bare Ru(0001), band of the up-and-down vibration of H bonded to three Ru (one mode per cell) at the reacting site before the step Cl* + H* → HCl (earlier: HCl dissociates at a bond to H), 1.0 nm² cell by DFT-PBEsol (remark: such values missed their lab check in r2SCAN+rVV10) → harmonic frequency ω 1128 cm⁻¹
aqueous cleavage of the Si-Si bond of SiH-Si under the dimer of a nine-atom cage cut from Si(100) and capped with H (a cluster model of silicon) by HF, 3 extra explicit H2O, [etchant] = 1 M, direct route, no adduct by ωB97M-V/C-PCM//B3LYP-D4 (remark: this method missed its lab check) → free energy of the pre-reaction complex with respect to the isolated reactants at 25 °C 36.2 kJ mol⁻¹, Gibbs free energy of the intermediate (bond cleaved, new group on the central atom) relative to the separated reactants at 25 °C 115.8 kJ mol⁻¹, free energy at 25 °C of the second activated complex (2 hydrogen transfers) relative to the sum of the individual reactant free energies 121.9 kJ mol⁻¹, Gibbs free energy change from the separated reactants to the product complex at 25 °C -37.0 kJ mol⁻¹
(2×1) reconstruction of clean Si(001), band of the bend of SiH bonded to two Cl and Ge (the higher in wavenumber of 2 such; one mode per cell) at the reacting site after the step SiH2Cl2(g) → SiHCl2* + H* (at neighbouring atoms of two dimers in one row (bare Ge and bare Ge)), supercell cross-section 2.4 nm² by r2SCAN+rVV10 (remark: the product may have lower forms) → harmonic frequency ω 776 cm⁻¹
a-Ta2O5 with an OH site density of 4.7 sites/nm², reaction [C6H5N]H* + Hf(NMe2)4 → [C6H5N]Hf(NMe2)3* + HNMe2 (Hf(NMe2)4 = tetrakis(dimethylamido)hafnium) at a full inhibitor layer of aniline (bound by aniline + OH* → C6H6N* + H2O; 3.9 per nm²), less one molecule per cell,, 1.27 nm² periodic slab, gas held at 10 Pa by transition-state theory on optB88-vdW//r2SCAN+rVV10 (remark: not checked against measurements; from a constrained structure, not a true saddle; one patch of a glass that a learned potential made; the slab has a lower form; the true top may be higher; with estimated vibrations) → common logarithm of the forward reaction rate coefficient (per second, from the adsorbed state) at 250 °C 0.9
single Pt atom on unsupported 1H-phase MoTe2 monolayer with one substitutional O at an upper-face Te site by r2SCAN+rVV10 (remark: not checked against measurements) → Eb for penetration through the sheet, from the most stable site 1.11 eV
CH3 substituting for Se in freestanding monolayer 2H-WSe2 by DFT-HSE06 (remark: the same atoms are lower as another defect; such values missed their lab check) → trap level Et − Ev (0/+) 1.15 eV, trap depth Ec − Et (0/+) 0.93 eV, Fermi-level position of the +1/0 charge-state transition, with the vacuum level as zero -4.33 eV, trap level Et − Ev (-/0) 1.86 eV, trap depth Ec − Et (-/0) 0.22 eV, Fermi-level position of the 0/-1 charge-state transition, with the vacuum level as zero -3.62 eV
a free-standing (100) film of 6 cation layers cut from polar orthorhombic (Pca21) HfO2, polar axis c, with 1 H2O taken up on each face per 25 Å² cell by HSE06 on r2SCAN+rVV10 geometries (remark: the same calculation in r2SCAN+rVV10 missed its lab check) → specific surface energy (mean of both faces, relative to the crystal and free H2O at 0 K) 0.42 J m-2, binding energy per adsorbed H2O relative to the pristine film (negative for favorable binding) -1.746 eV
reaction Ni(CH3CH(CH3)NCHCHNC(CH3)CH3)(iPr-dad)* → Ni(iPr-dad)* + CH3CH(CH3)NCHCHNC(CH3)CH3* on Ni/Si-terminated NiSi(111), iPr-dad: 1,4-diisopropyl-1,4-diazabutadiene by RPBE//rev-vdW-DF2 (remark: close to its periodic image, so may depend on the cell's size; the barrier may be far too high, as the path may not begin at the reactant's lowest pose; no saddle was found on the path) → energy barrier of the proposed pathway from the adsorbed reactant 1.35 eV
calcium and silicon co-doped zinc blende GaN, 12.5 at.% Ca and 12.5 at.% Si on the cation sublattice, cell and ions relaxed to zero stress, single Ga36Ca6Si6N48 SQS cell by r2SCAN+rVV10 → mean Bader charge on Ga atoms 1.64 e, mean Bader charge on Si atoms 3.12 e, mean Bader charge on Ca atoms 1.44 e, mean Bader charge on N atoms -1.80 e
In-Ga-Zn oxide (amorphous, 2:1:1 metal atomic ratio), mean spectrum of 8 random O atoms, quenched sample no. 1, free of defects, convolved with a 1 eV broadening function, energies calibrated on the observed peak of ZnO by r2SCAN with half a core hole (remark: such values missed their lab check; a learned potential made the glass) → O K-edge absorption onset at a cross section of 0.25 Mb 531.57 eV, center of gravity of the O K-edge absorption from 528 to 548 eV 538.56 eV, 1st peak energy in O K-XANES (of 2 peaks) 534.4 eV, O K-edge absorption peak energy (2nd of 2 peaks) 537.9 eV
amorphous InGaZnO4 of low density (5.24 g/cm³), O atom (bonded to 2 Ga and 2 Zn at 1.87 to 2.27 Å), defect-free, quenched sample 6 by LAK on r2SCAN geometries (remark: such values missed their lab check; a learned potential made the glass) → ¹⁷O NMR quadrupolar coupling parameter C_Q 4.31 MHz
hydroxylated α-cristobalite SiO2(101) with 4.9 single silanols per nm², reaction O-SiH(NMe2)2* + O3 → O-Si(NMe2)2(OOOH)* (oxidant's insertion; following O-H* + SiH(NMe2)3 → O-SiH(NMe2)2* + HNMe2; the grafted Si is bonded to one O of the surface), periodic surface cell, 1.63 nm² by transition-state theory on rev-vdW-DF2//r2SCAN+rVV10 (remark: not checked against measurements; one determinant describes ozone poorly) → base-10 logarithm of the per-site rate (s⁻¹, per free site) of barrier crossing from the gas at 1 Torr and 100 °C 4.6, base-10 logarithm of the per-site rate (s⁻¹, per free site) of barrier crossing from the gas at 1 Torr and 200 °C 4.2, base-10 logarithm of the per-site rate (s⁻¹, per free site) of barrier crossing from the gas at 1 Torr and 300 °C 3.9, base-10 logarithm of the per-site rate (s⁻¹, per free site) of barrier crossing from the gas at 1 Torr and 400 °C 3.8, log10[k(100 °C)/s⁻¹], starting from the adsorbed state 8.5, log10[k(200 °C)/s⁻¹], starting from the adsorbed state 9.7
TiN(111) capped with a complete NH layer in place of the next N layer, reaction N-H* + HfCl4 → N-HfCl3* + HCl, simulation cell cross-section 0.93 nm² by r2SCAN+rVV10 (remark: this method missed its lab check on barriers) → activation barrier relative to the adsorbed state 0.43 eV, TS energy relative to separated reactants -1.14 eV
amorphous In-Ga-Zn oxide (In:Ga:Zn = 3:1:1), O atom (bonded to 2 In and 1 Zn at 1.97 to 2.07 Å), defect-free, quenched sample 2 by HSE06 on r2SCAN geometries (remark: such values missed their lab check; a learned potential made the glass) → ¹⁷O NMR quadrupolar coupling parameter C_Q 4.51 MHz
gas-phase oxidative addition Rh(EtCp)(CO) + NH3 → RhH(EtCp)(NH2)(CO) by ωB97X-D3(BJ) → Hirshfeld atomic charge q(Rh) in the product 0.36 e
an isolated pair of neutral Cd and Sn atoms, lowest electronic state found, head-on collision, by centre-of-mass energy by scalar-relativistic MP2 (remark: not checked against measurements) → closest-approach distance at 1 eV 2.208 Å, closest-approach distance at 3 eV 2.019 Å, closest-approach distance at 10 eV 1.761 Å, closest-approach distance at 30 eV 1.510 Å, closest-approach distance at 100 eV 1.235 Å, closest-approach distance at 300 eV 0.981 Å
Rh(acac) adsorbed on Rh(111) precovered with 2.5 I per nm², 1.57 nm² cell, acac: acetylacetonate by RPBE//rev-vdW-DF2 (remark: the same calculation in rev-vdW-DF2 missed its lab check on clean surfaces; the clean surface's cell may differ in width) → change in adsorption energy relative to the clean surface (positive = weaker binding) 0.19 eV
a-TiO2 with an OH site density of 4.1 sites/nm², reaction O-[C4H12NSi]* + TiCl4 → O-TiCl3* + [C4H12NSi]Cl* at a full inhibitor layer of bis(dimethylamino)dimethylsilane (bound by SiMe2(NMe2)2 + H* → SiC4H12N* + C2H7N; 2.0 per nm²), simulation cell cross-section 1.46 nm² by optB88-vdW//r2SCAN+rVV10 (remark: not checked against measurements; one patch of a glass that a learned potential made) → TS energy relative to separated reactants 0.28 eV, activation barrier relative to the adsorbed state 1.02 eV, reaction energy to the adsorbed products, relative to the separated reactants -0.55 eV
reactant complex of the gas-phase ligand exchange Cu(acac)2 + BH3 → CuH(acac) + BH2OC(CH3)(CHC(CH3)(O)), doublet; acac: acetylacetonate by ωB97X-D3(BJ) → r(B–O) for the bond made in the reaction 3.07 Å, Mayer bond order of the B–O bond formed in the reaction 0.00
reaction Al(CH3CH(CH2)CH3)3Cl* → Al(CH3CH(CH2)CH3)2Cl* + CH3CH(CH2)CH3* on Al-terminated θ-CuAl2(001) by r2SCAN+rVV10//rev-vdW-DF2 (remark: this method puts whole depositions too far uphill) → ΔrE for separately adsorbed species -0.44 eV
5-layer stack of MoS2 in AbA CaC AbA BcB CaC stacking, sites labeled bottom to top, uppercase for anions and lowercase for cations by r2SCAN+rVV10 (remark: not checked against measurements) → CB edge position (K point) vs. top vacuum level -4.555 eV, layer-projected weight of the conduction band minimum (CBM) on layer 1 from the bottom 0.00 %, layer-projected weight of the conduction band minimum (CBM) on layer 2 from the bottom 100 %, layer-projected weight of the conduction band minimum (CBM) on layer 3 from the bottom 0.00 %, layer-projected weight of the conduction band minimum (CBM) on layer 4 from the bottom 0.00 %, layer-projected weight of the conduction band minimum (CBM) on layer 5 from the bottom 0.00 %
slab model of the orthorhombic Pca21 ZrO2 (011) surface (free-standing, 8 cation layers), polar axis along c, 1×2 supercell, 1 O²⁻ transferred from the negative to the positive surface per 76 Å² by r2SCAN+rVV10 (remark: not checked against measurements) → (d_1,2 − d_bulk)/d_bulk for cation planes numbered from the +P face -16.7 %, (d_2,3 − d_bulk)/d_bulk for cation planes numbered from the +P face 5.1 %, (d_3,4 − d_bulk)/d_bulk for cation planes numbered from the +P face -3.1 %, (d_4,5 − d_bulk)/d_bulk for cation planes numbered from the +P face 1.5 %, (d_5,6 − d_bulk)/d_bulk for cation planes numbered from the +P face -2.0 %, (d_6,7 − d_bulk)/d_bulk for cation planes numbered from the +P face 5.3 %
gas-phase reaction La(NHMe)3 → LaH(NHMe)2 + HN=CH2 by ωB97M(2)//PBE0-D3(BJ) (remark: not checked against measurements) → ΔH_298K for the reaction 203.2 kJ mol⁻¹
MoCl4 on Mo(110) with 10.7 preadsorbed O atoms per nm², cell cross-section 1.12 nm^2 by RPBE//rev-vdW-DF2 (remark: the same calculation in rev-vdW-DF2 missed its lab check on clean surfaces; it may split as it lands; a ligand has nearly left the adsorbed molecule; the layer has a lower arrangement that the search missed) → adsorption energy E_ads (negative = bound) -0.37 eV
B4 zinc monoxide, F-N pair (F_O–N_O), minimum-energy configuration at every charge state by DFT-HSE06 (remark: not checked against measurements) → lowest of the three principal elastic dipole components, charge +1, Fermi level pinned to the VBM (positive = lattice dilation) 4.1 eV, P2 (principal elastic dipole components ordered P1 ≤ P2 ≤ P3, positive = expansive), q = +1, EF = E_VBM 6.5 eV, maximum eigenvalue of the elastic dipole tensor Pij for q = +1 and EF = E_VBM (positive = expansive) 8.3 eV
bare tungsten(110), reaction Mo(CO)6 → Mo(CO)5* + CO* at a full inhibitor layer of butylphosphonic acid (bound by BuPO3H2 → PC4H10O3* + ½ H2; 5.4 per nm²), simulation cell cross-section 1.48 nm² by r2SCAN+rVV10 (remark: not checked against measurements; a structure isn't fully relaxed; an inhibitor lifts off the surface, over an unknown barrier; from a constrained structure, not a true saddle; includes a rearrangement of the surface; the inhibitors move aside, over an unknown barrier) → TS energy relative to separated reactants 4.88 eV, activation barrier relative to the adsorbed state 5.43 eV, ΔETS = ETS(with inhibitor) − ETS(without inhibitor), best site on each surface 10.48 eV
Cu(100) + 11.8 O/nm² (adsorbed on the bare surface), removal of one surface atom as Cu(g), 1.01 nm^2 surface supercell by r2SCAN+rVV10 (remark: not checked against measurements; a rebuilt layer, which a real surface needn't reach; an upper bound) → energy cost of removal at the easiest site found, with any ligands abstracted from the surface 4.29 eV
F on O's site in amorphous In-Ga oxide (In:Ga = 1:1), at an O site originally bonded to Ga at 1.85 Å, Ga at 1.88 Å, Ga at 2.04 Å by DFT-HSE06 (remark: a learned potential made the glass; not checked against measurements; one site in one model; includes a lasting rearrangement of the glass) → trap depth Ec − Et (-/+) -1.37 eV
gaseous Sn(dmamp)2, name: bis(1-dimethylamino-2-methyl-2-propoxo)tin by ωB97M-V//ωB97X-D3(BJ) (remark: not checked against measurements; the ion is at best metastable) → adiabatic EA with rearrangement of the anion -0.21 eV, vertical electron detachment energy of the rearranged anion 1.09 eV
gas-phase dissociative electron capture by [SiF4(thf)] producing a free F atom and [SiF3(thf)]⁻ in the form of a weakly bound ion–molecule complex, thf: tetrahydrofuran by B2GP-PLYP-D3(BJ)//ωB97X-D3(BJ) (remark: not checked against measurements) → thermochemical onset at 0 K 4.52 eV
amorphous In-Ga-Zn oxide (In:Ga:Zn = 5:1:3), Ga atom (neighbours O at 1.82, 1.83, 1.83 and 1.89 Å; nearest metal In at 3.00 Å), defect-free, quenched sample 3 by DFT-r2SCAN (remark: not checked against measurements; a learned potential made the glass) → initial-state Ga 1s binding energy relative to the average for gallium in the defect-free film -0.28 eV
a-Si3N4 slab terminated by NH2 (4.3 nm⁻²) and NH (4.3 nm⁻²), reaction N-H* + CoCp2 → N-Co(C5H5)* + CpH (CoCp2 = bis(cyclopentadienyl)cobalt), 1.16 nm² periodic slab, gas held at 10 Pa by transition-state theory on HSE06-D3(BJ)//r2SCAN+rVV10 (remark: r2SCAN+rVV10 missed its lab check on sticking probabilities; a lower path may exist; a spin crossing wasn't calculated; its edge-sharing tetrahedra may be unusually reactive; its electronic state is in doubt; one patch of a glass that a learned potential made; the slab has a lower form) → Arrhenius activation energy of the surface reaction starting from the adsorbed state at 250 °C 1.37 eV, common logarithm of the forward reaction rate coefficient (per second, from the adsorbed state) at 250 °C -1.8, log10 kr (reverse reaction, kr in s⁻¹) at 250 °C 6.8, log10 of the reaction probability at 250 °C -12.1